First-principles data

Bi2Se3 (bismuth triselenide) (space group R-3) was studied in SevenNet-l3i5 (machine-learned potential), where its formation energy equals -0.34 eV per atom. Measurements on Bi2Se3 (R-3m) find a formation enthalpy of -140.2 kJ/mol, or -0.2906 eV/atom.
PdNi3Ge2 (space group P3m1) was studied in r2SCAN meta-GGA (remark: doubtful: it includes the strain energy of another functional's geometry), where its formation energy equals -0.25 eV per atom.
Within DFT (PBEsol), Co2RhAl (space group P4/mmm) is found to have a formation energy of -0.27 eV per atom.
Within MS1, RuPtP (space group F-43m) is found to have a formation energy of -0.46 eV per atom.
Within N12, Cu3S2Se (space group R3m) is found to have a formation energy of -0.06 eV per atom.
Within HSE06 hybrid DFT, V4C2SnPb (space group P-6m2) is found to have a formation energy of -0.36 eV per atom.
Within RPA@r2SCAN, ScRhNiSn (space group F-43m) is found to have a formation energy of -0.73 eV per atom.
Within HSE06 hybrid DFT, PbSi8C (space group R3m) is found to have a formation energy of 0.40 eV per atom.